Calculated properties

Task: estimate the rev-vdW-DF2//r²SCAN+rVV10 result for the reaction H2S(g) → SH* + H* (dissociative adsorption; SH goes to the Ga atom and H to the As atom) at two bonded surface atoms (bare Ga and bare As) on unpassivated clean GaAs(110) surface (1.35 nm² simulation cell) (remark: not checked against measurements).
Answer: binding energy before reaction (negative if bound) -0.74 eV and energy change on going from the separated reactants to the product -0.77 eV

Q: What does one-shot HSE06 on r²SCAN+rVV10 orbitals and geometries give for an isolated slab with 5 metal-atom layers built from bulk P42/nmc Hf$_{0.5}$Zr$_{0.5}$O$_2$ in the (101) orientation (indices based on a 3.6 × 3.6 × 5.2 Å unit cell, layered Hf/Zr ordering, 3 adsorbed H$_2$O per face, 45 Å² surface cell) (remark: not checked against measurements; it may have no barrier to the lower form; sensitive to the arrangement of H; only metastable; the k-mesh can miss a band edge)?
A: The electron affinity (EA) on the lower-vacuum-level side is 0.96 eV.

Q: What does HSE06-D3(BJ)//r²SCAN+rVV10 give for the ligand transfer F* + SOCl2 → Cl* + SOFCl, which hands Cl to a top Ga atom (originally bonded to 5 F) on GaF3(01-12) at its fivefold site (2.01 nm² cell) (remark: not checked against measurements; the ligand ends on another atom)?
A: The ΔE (separated reactants → separated products) is -0.33 eV and the energy to desorb the gaseous product is 0.23 eV.

Q: What does HSE06 (relaxed in HSE06) give for oxygen interstitial defect in a-In-Ga-O, In/Ga = 3/1 (at a site where it rests at charge 0 as a peroxide ion, with O bonded to In at 2.18 Å, In at 2.20 Å, In at 2.37 Å, and O bonded to Ga at 2.14 Å, In at 2.19 Å) (remark: a learned potential made the glass; not checked against measurements, and a related check on crystals missed; the RPA puts such levels lower in energy; one site in one model)?
A: The transition level ε(0/2-) measured down from the CBM is 0.53 eV.

Q: What does RPBE//rev-vdW-DF2 give for the reaction Ru(dmbd)(CO)3* → Ru(CH3C(CH2)C(CH2)CH2)(CO)3* + H* on Ru(10-15) precovered with 5.9 NH per nm² (1.69 nm² cell, dmbd: 2,3-dimethylbutadiene) (remark: the layer rearranges into a higher form than its reference, and a lower one may exist; an adsorbed state may be short-lived; the barrier may be far too high, as the path may not begin at the reactant's lowest pose; the search may have missed a lower arrangement of the layer; further bonds break past the saddle)?
A: The energy barrier for the surface reaction from the adsorbed initial state is 0.53 eV.

Q: What does DFT (r2SCAN) give for vacancy-mediated migration of Bi in AlTi$_2$N [P6$_3$/mmc, no. 194] (occupying the Al lattice site, associated with a missing Al atom) (remark: this method missed its lab check; diffusion in real samples may be far faster)?
A: The diffusion activation energy at the equilibrium vacancy concentration, bulk Al reference is 3.57 eV.

Task: estimate the HSE06 (partly with r²SCAN force constants) + T-matrix and Boltzmann transport result for Zn on In's site in bixbyite In2O3 [Ia-3] (C2-symmetric In site, neutral, 1 unpaired electron, 1e20 defects/cm³) (remark: the same calculation in r2SCAN missed its lab check; leaves out scattering by the defect's spin or reorientation; the change in the bonds probably reaches beyond the atoms calculated).
Answer: average rate of phonon scattering by defects at 0.5 THz from bond-stiffness changes alone 0.14 ns⁻¹, average rate of phonon scattering by defects at 1 THz from bond-stiffness changes alone 2.2 ns⁻¹, average rate of phonon scattering by defects at 1.5 THz from bond-stiffness changes alone 11 ns⁻¹, average rate of phonon scattering by defects at 2 THz from bond-stiffness changes alone 32 ns⁻¹, average rate of phonon scattering by defects at 3 THz from bond-stiffness changes alone 110 ns⁻¹ and average rate of phonon scattering by defects at 4 THz from bond-stiffness changes alone 71 ns⁻¹

Q: What does PBEsol on HSE06 geometries give for the H–Nb complex ($\mathrm{H_{i}}$–$\mathrm{Nb_{Hf}}$) in baddeleyite-type HfO$_2$ (charge -1, spin 1/2, about C1 symmetry, nucleus: Hf with 7 O at 2.07 to 2.26 Å, 3.5 Å from the atom with the most spin) (remark: hardly checked against measurements for such a metal; the isotropic part lacks core polarization)?
A: The ¹⁷⁷Hf Fermi contact hyperfine interaction is 9.98 MHz and the dipolar ¹⁷⁷Hf hyperfine coupling constant T (A∥ = a$_{iso}$ + 2T) is -0.20 MHz.

Task: estimate the DFT (r2SCAN) result for a N substitutional on O ($\mathrm{N_{O}}$) in monoclinic ZrO$_2$ (O sublattice position coordinated by 3 Zr atoms, mean separation 2.09 Å, total spin magnetization 1 μB (charge state 0), 0 μB (charge state -1), metastable state of the -1 defect) (remark: one charge is never the lowest (negative U); such values missed their lab check).
Answer: FWHM at 0 K of the luminescence from electron capture by a centre of charge 0 0.54 eV

Task: estimate the r²SCAN on HSE06 geometries result for the Zn–Fe complex ($\mathrm{Zn_{Ga}}$–$\mathrm{Fe_{Ga}}$) in monoclinic Ga$_2$O$_3$ (charge -1, spin 5/2, on the Ga site with 4 O at a mean 1.84 Å and the Ga site with 6 O at a mean 2.00 Å, about C1 symmetry, nucleus: Ga with 6 O at 1.89 to 2.09 Å, 3.02 Å from the atom with the most spin).
Answer: nuclear quadrupole coupling constant (NQCC) of gallium-69 -12.0 MHz and Voronoi spin population of the atom 0.006 electrons

Q: What does r²SCAN + T-matrix and Boltzmann transport give for Ru on Ga's site in zinc-blende GaP [F-43m] (charge +1, no free-carrier scattering, 1e20 defects/cm³) (remark: this method missed its lab check on dopants that give free carriers; the defect's scattering is probably a little low)?
A: The decrease in the lattice contribution to the thermal conductivity at 300 K is 22 % and the increase in inverse thermal conductivity at 300 K is 2.8 m K/kW.

Q: What does hybrid DFT (HSE06) give for a Sn substitutional on Mg ($\mathrm{Sn_{Mg}}$) in ZnMgO$_2$ [Pmc2$_1$, no. 26] (alloy with an ordered atomic arrangement)?
A: The shortest Sn–O bond length, q = +2 is 1.96 angstrom, the displacement of Sn from the lattice site in charge state +2 is 0.04 angstrom, the shortest Sn–O bond length, q = +1 is 2.04 angstrom, the displacement of Sn from the lattice site in charge state +1 is 0.01 angstrom, the shortest Sn–O bond length, q = 0 is 2.11 angstrom and the displacement of Sn from the lattice site in charge state 0 is 0.15 angstrom.

Task: estimate the DFT-PBEsol result for the band of the bend of SiH bonded to two Cl and Ge (the higher in wavenumber of 2 such; one mode per cell) at the reacting site after the step SiH2Cl2(g) → SiHCl2* + H* (at the two atoms of one dimer (bare Ge and bare Ge)) on pristine Ge(001)(2×1) (slab model with a cell area of 2.6 nm²) (remark: not checked against measurements; the product may have lower forms; rough, from few k-points).
Answer: sum of the two in-plane components of the infrared intensity per cell 43 km/mol

Task: estimate the r²SCAN ΔSCF on r²SCAN+rVV10 geometries result for a C atom (in C5HF6O2; bonded to O and 2 C; one of 2 alike) of reacted hexafluoroacetylacetone (enol) (split into C5HF6O2 (on Y) and H (on O)) on (111) facet of Y$_2$O$_3$ in the bixbyite structure, hydroxylated to 3.1 bridging OH per nm² (0.52 nm⁻² coverage) (remark: its lab check passed, but had no case like this; other products may be lower; less sure, as electrons probably drifted into a level that the hole pulls down).
Answer: C 1s binding energy (referenced to the vacuum level of the adsorbate-free surface, calibrated to one measured line) 291.84 eV

Q: What does rev-vdW-DF2 give for the band of the rock of NH2 bonded to Si (3 modes per cell) at the reacting site after the step N-H* + MoO2Cl2 → N-MoO2Cl* + HCl on silicon (100)-(2×1) surface with one NH$_2$ group and one hydrogen atom per dimer and the groups lined up on one side of the row (slab model with a cell area of 1.2 nm²) (remark: not checked against measurements; the product may have lower forms)?
A: The IR band intensity per simulation cell (electric field along the surface normal) is 49 km/mol.

Task: estimate the r²SCAN ΔSCF on r²SCAN+rVV10 geometries result for a surface Zn atom (bonded to 4 O; 1.2 Å below the adsorbate-free surface's top heavy atom; one of 3 alike) beside reacted B2H6 (rearranged) on hydroxylated w-ZnO(0001) with a bridging OH coverage of 5.6 nm⁻² (0.92 nm⁻² coverage) (remark: its lab check passed, but had no case like this; the slab has an unscreened polarization field; other products may be lower).
Answer: ΔBE_final(Zn 2p3/2) vs. substrate peak 0.20 eV

Q: What does collision-limit rate theory on PBE0-D3(BJ)//ωB97X-D3(BJ) give for HfF$_4$ + Ga(CH$_3$)$_3$ → Hf(CH$_3$)F$_3$ + Ga(CH$_3$)$_2$F (gas-phase ligand exchange) (remark: not checked against measurements; no saddle was found, and the real rate may be far lower)?
A: The upper-bound log₁₀[k$_∞$(100 °C)/(cm³ molec⁻¹ s⁻¹)] is -19.7, the upper-bound log₁₀[k$_∞$(200 °C)/(cm³ molec⁻¹ s⁻¹)] is -17.2, the upper-bound log₁₀[k$_∞$(300 °C)/(cm³ molec⁻¹ s⁻¹)] is -15.6 and the upper-bound log₁₀[k$_∞$(400 °C)/(cm³ molec⁻¹ s⁻¹)] is -14.5.

Task: estimate the hybrid DFT (HSE06) result for a Li substitutional on Mg ($\mathrm{Li_{Mg}}$) in MgO (charge 0, spin 1/2, about C4v symmetry, nucleus: O with 5 Mg at 2.14 to 2.21 Å and 1 Li at 2.30 Å, with the most spin) (remark: HSE06, which gave the structure, may spread the hole too far).
Answer: smallest-magnitude principal value of the ¹⁷O hyperfine tensor 62.7 MHz, intermediate-magnitude principal value of the ¹⁷O hyperfine tensor 62.7 MHz, largest-magnitude principal value of the ¹⁷O hyperfine tensor -238 MHz and core contribution to the ¹⁷O Fermi contact term 84.5 MHz

Q: What does TASK give for InPd$_2$ [Pnma, no. 62] (remark: not checked against measurements)?
A: The a-axis ρ₀λ figure of merit in the constant-mean-free-path approximation is 21.5 ×10⁻¹⁶ Ω m², the ρ₀λ product along b (constant mean free path approximation) is 11.0 ×10⁻¹⁶ Ω m², the c-axis ρ₀λ figure of merit in the constant-mean-free-path approximation is 10.2 ×10⁻¹⁶ Ω m² and the (ρ₀λ)_avg, average over transport directions, constant mean free path is 12.7 ×10⁻¹⁶ Ω m².

Q: What does hybrid DFT (HSE06) give for a dangling bond on a Si atom bonded to three N, with F added, near the interface of Si$_3$N$_4$ on the polar orientations of Al$_{0.25}$Ga$_{0.75}$N (5.1 Å from the N-face Al$_{0.25}$Ga$_{0.75}$N (000$\bar{1}$) interface (interface 2) into the amorphous Si$_3$N$_4$) (remark: one site in one model; the site was built around H, so may be tight; a lower structure may be missing; not checked against measurements)?
A: The F binding energy (positive if bound) relative to interstitial F 4.7 Å into amorphous Si$_3$N$_4$, Fermi level at the VBM of Al$_{0.25}$Ga$_{0.75}$N is 3.83 eV, the binding energy of F referenced to interstitial F (4.7 Å into the amorphous Si$_3$N$_4$), Fermi energy at mid-gap of Al$_{0.25}$Ga$_{0.75}$N, positive = bound is 3.82 eV and the E$_b$ (>0 bound) vs. interstitial F at 4.7 Å in a-Si$_3$N$_4$, E$_F$ = E$_{CBM}$(Al$_{0.25}$Ga$_{0.75}$N) is 1.41 eV.

Task: estimate the DFT (r2SCAN) result for the C–Be complex ($\mathrm{C_{N}}$–$\mathrm{Be_{Al}}$) in AlN (charge 0, atom: C with 3 Al at 1.93 Å, part of the defect).
Answer: ground-state q$_{Bader}$(C) -1.81 e

Task: estimate the DFT (r2SCAN) result for the N–Mg complex ($\mathrm{N_{O}}$–$\mathrm{Mg_{Sc}}$) in bixbyite Sc$_2$O$_3$ (charge +3, C1 symmetry, local vibrational mode: the 2nd highest of 2, an asymmetric O-N-O stretch).
Answer: proportion of the vibrational mode's kinetic energy localised on the nitrogen of the defect 0.58, fraction of the mode's kinetic energy on one O atom 1.39 Å from the defect N atom 0.29, fraction of the mode's kinetic energy on one O atom 1.34 Å from the defect N atom 0.07 and displacement angle θ relative to ⟨111⟩ (defect N) 21 degrees

Task: estimate the r²SCAN with a full core hole result for the O atom (of those within 4 Å) whose 1s level changes most at an O vacancy (charge 0) in a-InZnO (In:Zn = 2:1) (remark: such values missed their lab check; a learned potential made the glass; some sites may ionize in a larger cell; some sites aren't minima in HSE06; some sites include a lasting rearrangement of the glass).
Answer: mean O K-edge absorption onset over 23 sites (cross-section threshold 0.25 Mb, 1 eV broadening, calibrated to the measured ZnO peak) 531.11 eV, minimum O K-edge absorption onset over 23 sites (cross-section threshold 0.25 Mb, 1 eV broadening, calibrated to the measured ZnO peak) 530.00 eV, O K-edge XANES onset energy (maximum across 23 sites, 0.25 Mb cross-section criterion, 1 eV broadening, energy scale aligned with the measured ZnO peak) 532.20 eV, 1σ(E$_{onset}$) for O K-edge absorption over 23 sites 0.46 eV, arithmetic mean of the oxygen K-edge onsets of the 7 sites whose bonding environment is 3 In (defined at 0.25 Mb, 1 eV spectral broadening, energy axis calibrated with the measured ZnO peak) 530.73 eV and photon energy at which the O K-edge cross-section first reaches 0.25 Mb, averaged over the 6 sites bonded to 3 In and 1 Zn (1 eV broadening, calibrated to the measured ZnO peak) 531.56 eV

Q: What does r²SCAN ΔSCF on r²SCAN+rVV10 geometries give for a Cl atom (bonded to Si of the surface) of reacted BCl3 (split into BCl2 (on C and Si) and Cl (on Si)) on bare 4H-SiC(11-20) (coverage 0.93 per nm²) (remark: its lab check passed, but had no case like this; other products may be lower)?
A: The Cl 2p3/2 binding energy (referenced to the vacuum level of the adsorbate-free surface, calibrated to one measured line) is 204.20 eV.